Simulation summary

crystal	case	functional	remark	result
amorphous InGaZnO4 of low density (4.75 g/cm³)	Zn atom (bonded to 4 O; 3.91 Å from the defect) at interstitial H (charge -1; as H on metal; nearest metals In at 1.8 Å, Ga at 2.7 Å, Zn at 2.8 Å, Ga at 3.1 Å and In at 3.3 Å)	HSE06 on r2SCAN geometries	such values missed their lab check; a learned potential made the glass; usually not the lowest form at this charge	⁶⁷Zn quadrupole coupling C_Q (eQV_zz/h) -29.9 MHz
amorphous In-Ga-Zn-O (In:Ga:Zn = 4:2:3)	In atom (neighbours O at 2.15, 2.16, 2.16, 2.28 and 2.35 Å; H at 1.93 Å; nearest metal Ga at 3.14 Å; 1.93 Å from the defect) at an O vacancy holding two H (charge +2; as one H on metal and a hydroxyl; the missing O was bonded to 4 In; nearest metals In at 2.1 Å, In at 2.3 Å, In at 2.6 Å, In at 2.6 Å and In at 3.3 Å)	r2SCAN ΔSCF	not checked against measurements; a learned potential made the glass; without the cell's charged background, about 0.2 eV higher per unit of positive charge	indium 3d core-level binding energy minus its mean value in the film without defects 0.20 eV